Calculated properties

Crystal  Space group  System  Theory  Remark  Result
YScSb2  P-3m1, #164  Vac_Y[0], supercell size: 36 atoms  LDA  -  density of states within about 0.4 eV of the Fermi energy 0.320 states/eV per atom
TaNb3P4  Cm, #8  -  HSE12s  doubtful: the average over energy may be far from the value at the Fermi level itself, and can even change the other way  density of states within about 0.4 eV of the Fermi energy 0.135 states/eV per atom
MnFeSi2  Fm-3m, #225  Ni_Mn, site fraction 1/8  optB86b-vdW  doubtful: it includes the strain energy of another functional's geometry  energy of substitution -0.28 eV
FeCo3  P-3m1, #164  (10-10) slab, 8.5 Å thick film  HSE06  -  net magnetization 2.14 μ_B/atom
LaPdZn2Si  Imm2, #44  (010) slab, 8.6 Å thick film  r2SCAN  -  calculated bandgap 0.00 eV
Rb2Sr4Bi2O9F  Pmmm  middle pair  SevenNet-0 (machine-learned potential)  doubtful: the cell's symmetry or starting geometry may have kept it from a lower structure  E_int of the pair (< 0 for attraction) 0.894 eV
LaPdAg2In4  R-3m, #166  -  PBEsol  -  enthalpy of formation -0.34 eV atom⁻¹
GaPbIO6  P312, #149  (11-20) slab, 5.2 Å thick film  HSE06  -  specific surface energy 0.77 J m⁻²
Ga2SSeTe  Cm  (010) surface, 9.7 Å film  HSE06  -  mean distance to the closest neighbouring atom 2.345 Å; separation of the film's two opposite outermost atomic planes 9.439 Å; separation of the closest pair of atoms 2.177 Å
Co3SiGe3  Cm, #8  -  SG4  -  V/N 13.2 Å³ per atom
BaIrSnGe  P4/nmm  (100) surface, 6.3 Å film  HSE06  doubtful: it includes the strain energy of another functional's geometry  specific surface energy 0.81 J m⁻²
CaIrInGa2Al  Pmma, #51  (001) slab, 21.3 Å thick film  HSE06  -  calculated bandgap 0.00 eV
β1-Cu3Al  Fm-3m, #225  Fe_Al, site fraction 1/8  r2SCAN  -  density of states within about 0.4 eV of the Fermi energy 0.321 states/eV per atom; spin polarization P close to the Fermi level -19.50 %; total spin magnetic moment of the cell 3.018 Bohr magnetons; largest atomic spin magnetic moment 3.089 Bohr magnetons
PrIrGe  Pnma, #62  -  HSE06  -  density of states within about 0.4 eV of the Fermi energy 0.190 states/eV per atom; spin polarization P close to the Fermi level -0.34 %; largest atomic spin magnetic moment 1.992 Bohr magnetons
GdPdSb  -  (10-10) slab, thickness ≈ 8 Å, Au substituted for the outermost Pd  HSE06  -  density of states within about 0.2 eV of the Fermi energy 0.173 states/eV per atom; spin polarization P close to the Fermi level -3.29 %; largest atomic spin magnetic moment 7.180 Bohr magnetons
Mg4Hf4Sb3As  Amm2, #38  -  BLYP  -  density of states within about 0.4 eV of the Fermi energy 0.427 states/eV per atom
WMo3Ge5Si3  P4mm  neutral W vacancy, 48-atom cell  r2SCAN  -  average outward movement of the atoms coordinating the defect site -0.034 Å; maximum host-atom displacement Δr_max 0.078 Å
Ba2Mn3As2O2  I4/mmm, #139  (100) slab, 3.9 Å thick film  HSE03  not the ground state  net magnetization 1.53 μ_B/atom
yttrium zirconate  C2/m, #12  -  PBEsol  -  electron band mass 0.50 m_0
Y5Cu4Al  P4/mmm  (110) surface, 9.7 Å film  HSE06  doubtful: it includes the strain energy of another functional's geometry  specific surface energy 1.16 J m⁻²
Hg4S2SeTe  Pmm2, #25  Hg_Te[0], 32-atom host supercell, chemical potentials taken from the elemental phases  r2SCAN  -  formation enthalpy 0.95 eV
Cu2ZnSiS3Se  Cm, #8  Co_Cu, site fraction 1/8  r2SCAN+rVV10  -  total spin magnetic moment of the cell 2 Bohr magnetons; largest atomic spin magnetic moment 1.750 Bohr magnetons
MnNiP  P4/nmm  (100) surface, 8.4 Å film  LDA  -  density of states within about 0.2 eV of the Fermi energy 0.606 states/eV per atom; spin polarization P close to the Fermi level -15.87 %; largest atomic spin magnetic moment 3.878 Bohr magnetons
Hf5In  P4/mmm, #123  -  PBEsol  without LO-TO splitting  highest optical phonon frequency at Γ 149 cm⁻¹
TaNbMo6  P4/mmm, #123  W_Nb, site fraction 1/4  r2SCAN  -  lattice parameter a 4.495 Å; lattice parameter c 6.357 Å; average nearest-neighbor distance at the 8-coordinate dopant site 2.734 Å; relative change in volume per atom -0.400 %
Ba2CaTeO6  Fm-3m  (110) surface, 5.9 Å film  HSE06  -  calculated bandgap 3.51 eV
WCo  R-3m  (10-10) surface, 4.6 Å film  r2SCAN  -  density of states within about 0.2 eV of the Fermi energy 0.982 states/eV per atom; spin polarization P close to the Fermi level -24.81 %; largest atomic spin magnetic moment 1.531 Bohr magnetons
Fr2NbSeBr5  I4mm, #107  -  HSE12  -  calculated minimum direct band gap 2.845 eV
PtZn4Ag4  Cm, #8  -  PBEsol  -  V/N 15.2 Å³ per atom
Ru2RhAl3  P4/mmm, #123  (110) slab, 4.2 Å thick film  HSE06  -  calculated bandgap 0.00 eV
Ca2W2N5  C2/m, #12  (001) slab, 5.7 Å thick film  r2SCAN+D3(BJ)  -  specific surface energy 1.13 J m⁻²
SrSnO3  Imma  Rh substituting for Sn, 25% Rh  mBJ  -  total spin magnetic moment of the cell 1 Bohr magnetons; largest atomic spin magnetic moment 0.756 Bohr magnetons